DFT results

Crystal  Symmetry  System  Method  Remark  Energy of substitution [eV]
Hg<sub>6</sub>SSe<sub>5</sub>  C2, No. 5  substitutional Sb on the Se site (site 2 of 3), 1 of 15 replaced  PET-OMat-S+D3(BJ) (machine-learned potential)  -  1.0
Nb3Rh  Pm-3n  Mo substituting for Nb, 1 in 24  HSE06 hybrid DFT  -  0.6
chalcopyrite CuGaS<sub>2</sub>  -  substitutional Fe on the Ga site, 1 of 8 replaced  PET-OMat-S (machine-learned potential)  -  1.0
Ca2Rh3Al  R-3m  Zn substituting for Al, 1 in 4  r2SCAN meta-GGA  -  0.9
WMn<sub>4</sub>Ru  F-43m, No. 216  substitutional Mo on the W site, 1 of 4 replaced  MACE-MPA-0 (machine-learned potential)  -  0.0
HfTaNbC<sub>3</sub>  P3m1, No. 156  substitutional B on the C site (site 5 of 6), 1 of 24 replaced  PET-OMat-S (machine-learned potential)  -  0.4
GeCu<sub>2</sub>O<sub>4</sub>  Fddd, No. 70  substitutional vanadium on the Cu site, 1 of 8 replaced  r2SCAN meta-GGA  -  -3.6
Al<sub>6</sub>PAsSb<sub>4</sub>  P1, No. 1  substitutional Sn on the Al site (site 6 of 6), 1 of 24 replaced  r2SCAN meta-GGA  doubtful  1.6
NaRuBi2O6  R3  Se substituting for O (3-fold site), 1 in 18  MACE-MPA-0 (machine-learned potential)  -  2.8
ordered Ti<sub>5</sub>Ge<sub>1.5</sub>Si<sub>1.5</sub>  P-62m, No. 189  substitutional Ni on the Si site, 1 of 6 replaced  PET-OMat-S (machine-learned potential)  -  1.7
HfCuSn  P31m  Au substituting for Cu, 1 in 9  r2SCAN meta-GGA  -  0.0
Sc<sub>4</sub>PtAu<sub>2</sub>Zn  R-3m, No. 166  substitutional Cu on the Pt site, 1 of 4 replaced  HSE06 hybrid DFT  doubtful: it includes the strain energy of another functional's geometry  2.2
Pb<sub>2</sub>CdS<sub>2</sub>Se  I4/mmm, No. 139  substitutional Bi on the Pb site, 1 of 10 replaced  PET-OMat-S (machine-learned potential)  -  0.6
Ti<sub>2</sub>W  P-3m1, No. 164  substitutional Nb on the Ti site, 1 of 36 replaced  HSE06 hybrid DFT  doubtful: the cells may differ in a second way, such as a distortion that only some of them made, so their differences needn't come from the stated change  -0.3
Hf<sub>2</sub>MoFe<sub>3</sub>  R-3m, No. 166  substitutional W on the Mo site, 1 of 4 replaced  r2SCAN meta-GGA  not the ground state; doubtful  0.0
L12 CrPt3  Pm-3m  Ga substituting for Pt, 1 in 24  r2SCAN meta-GGA  doubtful  -1.2
HgZn<sub>3</sub>Se<sub>2</sub>Te<sub>2</sub>  P3m1, No. 156  substitutional Mg on the Zn site (next to 4 Se), 1 of 12 replaced  DFT-LDA  doubtful: it includes the strain energy of another functional's geometry  -1.1
AgSbS<sub>2</sub>  P-1, No. 2  substitutional Cd on the Ag site (2-fold site), 1 of 8 replaced  TM  doubtful: it includes the strain energy of another functional's geometry  0.3
Mo2Sb3  C2/m  Bi substituting for Sb (site 3 of 3), 1 in 18  SOGGA  doubtful: it includes the strain energy of another functional's geometry  0.7
Ag<sub>3</sub>BiSe<sub>4</sub>  Pmn2<sub>1</sub>, No. 31  substitutional As on the Se site (site 1 of 3), 1 of 16 replaced  DFT (PBEsol)  -  0.8
Y<sub>6</sub>PAs<sub>5</sub>  C2/m, No. 12  substitutional Ba on the Y site (site 1 of 2), 1 of 18 replaced  MACE-MPA-0 (machine-learned potential)  -  2.3
Ti2MoGe6  C222  Hf substituting for Ti, 1 in 8  HSE06 hybrid DFT  doubtful: it includes the strain energy of another functional's geometry  0.1
GdIr2Si2  I4/mmm  Zn substituting for Si, 1 in 10  DFT (PBEsol)  not the ground state  1.5
CdGePAs  C2, No. 5  substitutional In on the Ge site, 1 of 10 replaced  r2SCAN+D3(BJ)-ATM  -  0.2